DFT results

According to HSE06, Ge7Si (P3m1) (+1% biaxial strain in the (0001) plane) has a calculated band gap of 0.5 eV.

According to PET-OMAD-S (machine-learned potential), HgCd2S2Te (P3m1) has a volume of 28 Å³/atom.

According to optB88-vdW, MoWS4 (P-6m2) ([11-20] axis strained uniaxially by +2%) has a hole mass (harmonic mean over directions) of 0.695 m_e, an energy relative to the unstrained cell of 4.498 meV/atom and a uniaxial stress, positive in tension of 3.832 GPa.

According to SevenNet-l3i5 (machine-learned potential), Ge5SSe2Te2 (P1) has a shear modulus (Hill average) of 12.67 GPa, a Young's modulus (Hill average) of 33.02 GPa, a highest zone-centre vibration of the computed cell of 216.4 cm⁻¹, an energy relative to the Cm order with 0% unlike pairs of -2.389 meV/atom, a Poisson's ratio (Hill average) of 0.303 and a longitudinal speed of sound in a polycrystal of 2.929 km/s.